DFT results

Cu7GaSi2 (I4/mmm), Pb substituting for Ga, 1 in 5; r2SCAN; lattice constant a 4.019 Å; lattice constant c 16.56 Å; mean distance from the doped site to its 12 nearest neighbours 2.859 Å; change in volume per atom 1.853 %
AgAu (P6̄m2), Cd substituting for Au (CdAu), 12.5% Cd doping; r2SCAN; lattice constant a 2.905 Å; lattice constant c 4.804 Å; mean distance from the doped site to its 12 nearest neighbours 2.925 Å; change in volume per atom 0.903 %
Sn₃Br₂I₄ (P3̄m1); r2SCAN+rVV10; lattice constant a 4.428 Å; lattice constant c 20.38 Å
Fe5Al3 (Im-3m); PBEsol; lattice constant a 5.631 Å
Y₄SiSe₃ (I4/mmm); r2SCAN; lattice constant a 5.778 Å; lattice constant c 11.64 Å
Al₃Cu₂NiHfSc₂ (Cm); r2SCAN; lattice constant a 6.890 Å; lattice constant b 11.98 Å; lattice constant c 3.505 Å
CuBiMo2O8 (P1); r2SCAN; lattice constant a 4.985 Å; lattice constant b 6.056 Å; lattice constant c 6.143 Å
Si₈C₇Ge (Amm2), N substituting for C (NC) (site 1 of 4), 1 of 14 replaced; r2SCAN; lattice constant a 6.388 Å; lattice constant b 6.365 Å; lattice constant c 8.932 Å; mean distance from the doped site to its 4 nearest neighbours 1.945 Å; change in volume per atom -0.751 %
Cu₂AgPt (I4/mmm); r2SCAN; lattice constant a 4.033 Å; lattice constant c 6.797 Å
La3NiAl5 (P31m), Sn substituting for Al (9-fold site), 1 in 15; r2SCAN; lattice constant a 7.299 Å; lattice constant c 4.534 Å; mean distance from the doped site to its 9 nearest neighbours 3.142 Å; change in volume per atom 1.313 %
ZnMnAsO (P4/nmm); r2SCAN; lattice constant a 3.911 Å; lattice constant c 9.352 Å
In4AlSb5 (F222), Si substituting for In (site 2 of 2), 1 in 12; r2SCAN; lattice constant a 6.470 Å; lattice constant b 6.468 Å; lattice constant c 32.22 Å; mean distance from the doped site to its 4 nearest neighbours 2.656 Å; change in volume per atom -0.761 %
BaRh4Sn6 (I-42m); r2SCAN; lattice constant a 7.082 Å; lattice constant c 9.676 Å; density 8.630 g/cm³; mean distance to the nearest neighbour 2.700 Å; shortest distance between two atoms 2.603 Å
Rh₃W (P6₃/mmc), Zr substituting for W (ZrW), 1 of 6 replaced; r2SCAN; lattice constant a 5.482 Å; lattice constant c 4.368 Å; mean distance from the doped site to its 12 nearest neighbours 2.760 Å; change in volume per atom 1.215 %
BiSe₂ (P1̄); r2SCAN+D3(BJ); lattice constant a 4.105 Å; lattice constant b 5.956 Å; lattice constant c 8.030 Å; density 6.907 g/cm³; mean distance to the nearest neighbour 2.586 Å; mean distance from Bi to its 5 nearest neighbours 2.904 Å
HgB₂₄P₁₀As₁₀Sb₅ (C2); r2SCAN; lattice constant a 10.68 Å; lattice constant b 24.41 Å; lattice constant c 7.561 Å